Compound; Space group; System; Method; Density of states within about 0.2 eV of the Fermi level [states/eV per atom]
TiHfCN; P4mm, tetragonal; -; r²SCAN; 0.243
CsAgAlF₆; C2, monoclinic; on the lattice of RbAgAlF6; r²SCAN; 0.612